Task: estimate the HSE06 result for YLu [P-3m1] (2 + 2 superlattice).
Answer: Debye characteristic temperature from elastic data 200.4 K